Simulation summary

[LAK on r2SCAN geometries] amorphous In-Ga-Zn oxide (In:Ga:Zn = 1:1:2), O atom (bonded to 1 Ga and 3 Zn; 3.06 Å from the defect) (the lower in coupling of 2 such) at interstitial H (charge -1; as H on metal; nearest metals Zn at 1.6 Å, In at 1.9 Å, Ga at 2.5 Å, Ga at 3.0 Å and Ga at 3.4 Å) (remark: such values missed their lab check; a learned potential made the glass; usually not the lowest form at this charge; includes a lasting rearrangement of the glass): C_Q (e²qQ/h) of ¹⁷O = -2.11 MHz
[PBEsol on HSE06 geometries] zinc oxide, Cu dopant on a Zn site complexed with the Li interstitial, charge +1, spin 1/2, about C1 symmetry, nucleus: Zn with 4 O at 1.90 to 2.03 Å and 1 Li at 2.42 Å, 3.49 Å from the atom with the most spin: ⁶⁷Zn quadrupolar coupling constant CQ = -17.1 MHz, net unpaired spin inside the atomic Voronoi polyhedron = 0.002 electrons